DFT results

- B$_{2}$Ir$_{2}$Zn (I4/mmm, tetragonal), $\mathrm{Mg_{Zn}}$, 1 in 5: DFT-HSE06 calculated energy gap between occupied and unoccupied states 0.000 eV
- O$_{2}$V, (100)-oriented film, about 11 Å thick, with Se for the outermost O: DFT-PBE (remark: doubtful: the cells may be in different spin or electronic states, so their differences needn't come from the stated change) net magnetic moment μ 0.32 μB/atom
- (100) Ag$_{3}$PS$_{4}$ surface (Pmn2$_{1}$, orthorhombic), 3.8 Å film: LAK IP 5.54 eV
- (010) O$_{5}$Ta$_{2}$ surface (Cmmm, orthorhombic), 6.6 Å film: AM05 CBM depth below vacuum 3.56 eV [observed: O5Ta2 (phase not stated): electron affinity = 3.2 eV]
- (100) CaNi$_{2}$Si$_{2}$ surface (I4/mmm, tetragonal), 5.9 Å film: DFT-PBEsol N(E) within ~0.2 eV of E$_{F}$ 0.534 states/eV per atom
- Ba$_{3}$F$_{2}$In$_{2}$O$_{5}$ (I4/mmm, tetragonal), $\mathrm{Ti_{In}}$, 1 in 4: vdW-DF-cx (remark: doubtful: it includes the strain energy of another functional's geometry) energy of substitution -4.17 eV
- GeSiW (I4mm, tetragonal), $\mathrm{Al_{Si}}$, 1 in 9: DFT-PBE cell parameter a 3.290 Å, c-axis lattice parameter 8.110 Å, mean distance between the dopant and its 10 nearest neighbours 2.707 Å, ΔV/V (per-atom volumes) 0.462 %
- (0001) corundum-type Ga$_{2}$O$_{3}$ surface, 4.5 Å film: PBE+D3(BJ) CBM depth below vacuum 3.80 eV [observed: Ga2O3 (β): electron affinity = 4 eV (bulk)]
- As$_{3}$Ga$_{6}$PSb$_{2}$ (P1, triclinic): r2SCAN+D3(BJ) (remark: doubtful: it includes the strain energy of another functional's geometry) formation energy -0.35 eV atom⁻¹
- (010) Si$_{4}$TiV surface (Amm2, orthorhombic), 8.7 Å film: DFT-PBE surface energy 1.75 J/m^2
- BiF$_{4}$Na (R$\bar{3}$m, rhombohedral), $\mathrm{Zn_{Bi}}$, 1 in 4: BLYP net spin magnetic moment per cell 1 Bohr magnetons, maximum spin magnetic moment on a single atom 0.073 Bohr magnetons
- (10$\bar{1}$0) AgBr$_{2}$K surface (P$\bar{3}$m1, trigonal), 14.7 Å film: PBE+D3 CBM depth below vacuum 3.34 eV
- Pb$_{2}$S$_{6}$Ti (P$\bar{3}$m1, trigonal), $\mathrm{Al_{Pb}}$, 1 in 8: DFT (LDA) calculated energy gap between occupied and unoccupied states 0.000 eV
- MoSi$_{8}$W$_{3}$ (P2/m, monoclinic), $\mathrm{As_{Si}}$ (site 1 of 4), 12.5% As: DFT (LDA) N(E) within ~0.4 eV of E$_{F}$ 0.210 states/eV per atom
- Mo$_{3}$SSe$_{5}$ (Cm, monoclinic), nanosheet, 2 layers: optB88-vdW (remark: doubtful) IP 4.90 eV
- WC-type NV (P$\bar{6}$m2, hexagonal): revPBE (remark: doubtful: it includes the strain energy of another functional's geometry) formation energy -1.02 eV atom⁻¹ [observed: NV (face centred cubic, Fm-3m): formation enthalpy = -218 kJ/mol]
- Ge$_{3}$Si$_{5}$ (P$\bar{4}$3m, cubic), $\mathrm{As_{Si}}$ (next to 4 Si), 1 in 40: DFT-PBE cell parameter a 5.566 Å, mean distance between the dopant and its 4 nearest neighbours 2.456 Å, ΔV/V (per-atom volumes) 0.023 %
- CN$_{5}$Zr$_{6}$ (P2/m, monoclinic), neutral $\mathrm{V_{N}}$ (site 3 of 3), 24-atom cell: DFT-PBEsol N(E) within ~0.4 eV of E$_{F}$ 0.306 states/eV per atom
- Al$_{2}$CO (P$\bar{6}$m2, hexagonal), neutral $\mathrm{V_{C}}$, 32-atom cell, from the pure elements: DFT-r2SCAN ΔE$_{f}$ 5.13 eV
- Ga$_{3}$Pt$_{2}$ (P$\bar{3}$m1, trigonal), $\mathrm{Ni_{Pt}}$, 1 in 12: DFT-PBEsol N(E) within ~0.4 eV of E$_{F}$ 0.230 states/eV per atom
- (11$\bar{2}$0) SSeZn$_{2}$ surface (P3m1, trigonal), 3.9 Å film: DFT-r2SCAN surface energy 0.35 J/m^2
- (100) MoSi$_{4}$W surface (C2/m, monoclinic), 11.7 Å film: DFT-PBEsol N(E) within ~0.2 eV of E$_{F}$ 0.422 states/eV per atom
- As$_{2}$Se$_{3}$ (P2$_{1}$/c, monoclinic), nanosheet, 1 layer: PBE+D3(BJ) average nearest-neighbor distance 2.418 Å, thickness between the outermost atoms 2.962 Å, cell parameter a 4.210 Å, lattice parameter b 12.07 Å
- pyrite-type O$_{2}$Sn: MACE-MPA-0 (machine-learned potential) formation energy -1.72 eV atom⁻¹ [observed: O2Sn (P42/mnm): formation enthalpy = -138.2 kcal/mol]
- (100) HfTe$_{8}$W surface (P422, tetragonal), 13.0 Å film: DFT-PBEsol average nearest-neighbor distance 2.829 Å, z$_{max}$ − z$_{min}$ of the slab's atomic positions 10.56 Å, shortest interatomic distance 2.794 Å
- Al2CTe (R3m), (11-20) surface, 5.5 Å film: DFT-PBE surface energy 0.68 J/m^2
- NiPtSn$_{2}$ (Pnnm, orthorhombic): DFT-PBE cell parameter a 5.277 Å, lattice parameter b 7.072 Å, c-axis lattice parameter 4.148 Å, crystal density 10.54 g/cm3, average nearest-neighbor distance 2.655 Å, shortest interatomic distance 2.639 Å
- 2H-S$_{2}$Sn (P$\bar{3}$m1, trigonal), nanosheet, 3 layers: PBE+D3(BJ) energy of cleavage 0.33 J/m^2
- NbSSe (P6$_{3}$mc, hexagonal), nanosheet, 4 layers: DFT (LDA) N(E) within ~0.2 eV of E$_{F}$ 0.906 states/eV per atom
- MnNb (R$\bar{3}$m, rhombohedral): DFT (LDA) N(E) within ~0.2 eV of E$_{F}$ 1.018 states/eV per atom, mean Fermi speed 4.427 10⁵ m/s
- BrSW (F$\bar{4}$3m, cubic): DFT (LDA) m$_{e}$* 0.70 m_0
- (11$\bar{2}$0) AlAs$_{3}$Ga$_{3}$P surface (R3m, rhombohedral), 6.0 Å film: DFT-PBEsol IP 5.19 eV